Calculated properties

CH$_{3}$(ads) on PhEt/Mo(110) (PhEt coverage 1.7 nm⁻²), 1.75 nm² cell, PhEt: ethylbenzene by RPBE//rev-vdW-DF2 (remark: the same calculation in rev-vdW-DF2 missed its lab check on clean surfaces; the search may have missed a lower arrangement of the layer) → adsorption energy E$_{ads}$ (negative = bound) -1.83 eV
orthorhombic Hf0.5Zr0.5O2 between TiN(111) electrodes with 5.6 more O per nm², Ti atom (bonded to 3 N at 2.06 to 2.14 Å, 1 C at 2.08 Å and 2 O at 2.14 to 2.23 Å; bonded to the added C; in the electrode's outer plane that the polarization points towards) at interstitial C (1.4 Å outside the electrode's outer plane that the polarization points towards) in a stack by r2SCAN meta-GGA (remark: one small model of the interface; the oxide has a head-to-head domain wall; includes a wider rearrangement of the stack) → ground-state atoms-in-molecules (AIM) charge on Ti 1.77 e
Mn-doped Σ9 (114)[1$\bar{1}$0] symmetric tilt grain boundary of fcc Ir, replacing iridium 3.0 Å from the grain-boundary plane, one solute atom for every 1.25 nm² by r2SCAN meta-GGA (remark: this method missed its lab check) → energy change on moving the solute from a substitutional site in bulk Ir to the segregation site -0.13 eV
gaseous MgCl(hmds), hmds: bis(trimethylsilyl)amido by PBE0-D3(BJ) → interatomic distance between the central magnesium atom and the chlorine atom of the ligand 2.186 Å, interatomic distance between the central magnesium atom and the nitrogen atom of the ligand 1.913 Å, partial charge on the central Mg from IAO population analysis 1.62 e, q$_{Bader}$(Mg), central atom 1.70 e
cleavage of the Al–O bond by aqueous F⁻ in the Al(OH)F(H$_{2}$O)-OAl(OH)$_{2}$(H$_{2}$O) cluster model of Al$_{2}$O$_{3}$, 3 extra explicit H2O, [etchant] = 1 M, incoming ligand coordinates to the metal first by r²SCAN-D4/SMD//B3LYP-D4 (remark: this method missed its lab check; the metal has fewer neighbors than in many solids, so may react far more easily than its film; the metal may hold too few waters; ωB97M-V's barriers on metals are below measured ones; forms with a further bridge, which can be much lower, were left out) → ΔG‡(25 °C, largest rise from reactants or any earlier minimum) 26.7 kJ mol⁻¹, log10 of the reaction rate per bond in 1/s from the Eyring equation at 25 °C with 1 M etchant 8.1
a Ga dangling bond (backed by three N) near the interface of Al2SiO5 on GaN(0001), 0.9 Å into the GaN from interface 1, the Ga face, (0001), of GaN against Al2SiO5, total charge +1, reaction: Ga-H + H on an anion → bare Ga + H2 by r2SCAN meta-GGA (remark: one path at one site in one model; the reactants have a lower arrangement; only H's modes are counted, with one too many at the saddle; not checked against measurements) → vibrational zero-point term in the forward activation barrier for ¹H -0.086 eV, zero-point energy correction to the forward activation energy, with deuterium -0.061 eV, zero-point vibrational energy correction to the reverse activation barrier, ordinary hydrogen (¹H) -0.019 eV, ZPVE correction to the reverse reaction barrier with D -0.013 eV, zero-point energy correction to the reaction energy, with hydrogen -0.067 eV, zero-point energy correction to the reaction energy, with deuterium -0.048 eV
an isolated pair of neutral Si and Au atoms, lowest electronic state found, spin-unrestricted by scalar-relativistic Hartree-Fock (remark: unlike r2SCAN's) → number of spin-up minus spin-down electrons with the atoms 1.2 Å apart 3, number of spin-up minus spin-down electrons with the atoms 1.3 Å apart 3
a-HfO$_{2}$ with a surface OH coverage of 6.7 per nm², tetrakis(tert-butoxo)hafnium adsorbed on a full inhibitor layer of butylphosphonic acid (bound by BuPO3H2 + OH* → PC4H10O3* + H2O; 3.3 per nm²), 1.19 nm² supercell, gas pressure 10 Pa by transition-state theory on optB88-vdW//r²SCAN+rVV10 (remark: not checked against measurements; crowded by its periodic images; one patch of a glass that a learned potential made; with estimated vibrations) → log10 of the equilibrium fractional coverage by the intact molecule at 250 °C, ignoring reactions -4.4
N on O's site in amorphous In-Ga-Zn oxide (In:Ga:Zn = 10:1:1) by HSE06 hybrid DFT (remark: a learned potential made the glass; not checked against measurements, and a related check on crystals missed; a single hole may be bound too weakly) → standard deviation of the (+1/0) charge transition level over sites 0.31 eV, standard deviation of the (0/-1) charge transition level over sites 0.46 eV, standard deviation over sites of the (+1/0) transition level above the valence band maximum 0.28 eV, standard deviation over sites of the (0/-1) transition level above the valence band maximum 0.49 eV
clean Si(001)-(2×1) surface, reaction SiH4(g) → SiH3* + H* (dissociative adsorption) at neighbouring atoms of two dimers in one row (bare Si and bare Si), in-plane supercell area 2.36 nm² by r²SCAN+rVV10 (remark: a state with two lone dangling bonds may have a lower, spin-polarized form) → bond distance of the new Si-Si bond in the product state 2.34 Å, new H-Si bond length in the product 1.49 Å
2H-MoS2 in P63/mmc, La on Mo's site by HSE06 hybrid DFT (remark: the carriers may be the host's own; not converged with the cell's size; less sure for a partly filled d or f shell; not checked against measurements) → acceptor ionization energy (0/-) 0.31 eV, (0/-) defect level below the bottom of the conduction band 1.14 eV, (-/2-) defect level above the top of the valence band 0.69 eV, (-/2-) defect level below the bottom of the conduction band 0.76 eV
a 4-atom Co cluster on bare θ-TaN(0001), ending in Ta, unreacted with the surface by r²SCAN+rVV10 (remark: this method missed its lab check; the program warned about an electronic state; the slab's magnetism may be an artefact; its magnetic state differs between methods) → energy of the heaped or upright form less the flat-lying form 1.56 eV